First-principles data

* fluorinated m-HfO2(001) with 7.6 bridging F/nm², surface Hf atom (bonded to 4 O and 2 F, and to Br of the adsorbate; 0.9 Å below the adsorbate-free surface's top heavy atom) beside reacted HBr (split into Br (on Hf) and H (on O)), at a coverage of 0.95/nm²: PBEsol ΔSCF on r2SCAN+rVV10 geometries (remark: its lab check passed, but had no case like this; one of several forms of this termination; the surface is metastable, as it has a lower form; other products may be lower; less sure for a transition metal in a compound) core-level Hf 4f7/2 binding-energy shift (relative to the substrate's own line) 0.43 eV